When the reaction ZrCl4 → ZrCl3* + Cl* (dissociative adsorption) on bare Si(100), with buckled dimers (p(2×2)) (1.18 nm² cell) is calculated with RPBE//r2SCAN+rVV10 (remark: r2SCAN+rVV10 missed its lab check on barriers; a higher saddle may lie on the way; the saddle covers only a later part of the step), the reaction barrier with respect to the adsorbed initial state is -0.17 eV, the energy of the transition state with respect to the infinitely separated reactants is -0.63 eV, the barrier ΔE‡ to the back reaction is 0.04 eV and the overall activation energy (maximum energy increase from any state to any later state) is 0.00 eV.